First-principles data

At the r²SCAN level, CaNi2Al3 (space group No. 191) shows a V/N of 16 Å³ per atom.
At the r²SCAN level, Ag7Ga2 (space group No. 162) shows a V/N of 17 Å³ per atom.
At the r²SCAN level, Ba2PdPt3Sn4 (space group No. 115) shows a V/N of 24 Å³ per atom.
At the r²SCAN level, Sr6PtZn2 (space group No. 14) shows a V/N of 40 Å³ per atom.
At the r²SCAN level, Mg3PdGa2Al3 (space group P-62m) shows a V/N of 18 Å³ per atom.
According to r2SCAN+U, Ga3UI7 (space group No. 8) has a V/N of 44 Å³ per atom.
At the r²SCAN level, Ti2MoAu (space group No. 123) shows a V/N of 16 Å³ per atom.
At the r²SCAN level, Cs2Mg3F8 (space group No. 12) shows a V/N of 17 Å³ per atom.
According to r²SCAN, Ag2Ta2O3F6 (space group P212121) has a V/N of 14 Å³ per atom.
At the r²SCAN level, Zr2CuGe (space group No. 11) shows a V/N of 18 Å³ per atom.
At the r2SCAN+rVV10 level, P4O6Se (space group No. 14) shows a V/N of 16 Å³ per atom.
At the r²SCAN level, Mg3Ag4Zn4 (space group No. 139) shows a V/N of 17 Å³ per atom.
At the r²SCAN level, scheelite-type CsRuO4 shows a V/N of 21 Å³ per atom.
At the r2SCAN+rVV10 level, C16H17ClO4 (space group No. 2) shows a V/N of 9 Å³ per atom.
According to r²SCAN, Fe2Rh5Ir (space group No. 139) has a V/N of 14 Å³ per atom.
According to r²SCAN, La2Cu4AgGe3 (space group No. 115) has a V/N of 18 Å³ per atom.